DFT results

Crystal, Symmetry, Functional, Direction-averaged hole mass mh (harmonic mean) [m0], Maximum phonon frequency at Γ (simulation cell) [cm^-1]
Ca3SbCl3, "Pm-3m, cubic", r²SCAN, 0.403, 259.9